A Br atom (bonded to Ti of the surface) of reacted SiBr4 (split into Br3Si (on Ti) and Br (on Ti)) on bare (100) face of TiN (areal coverage of 0.86 per square nanometer) was studied in r2SCAN on r2SCAN+rVV10 geometries (remark: other products may be lower), where its ground-state Bader charge of Br equals -0.65 e, its q_Bader(Br) with the core hole (hole charge included) equals 0.00 e and its adsorbate Bader electron gain in the core-hole state (overstates charge transfer) equals 0.45.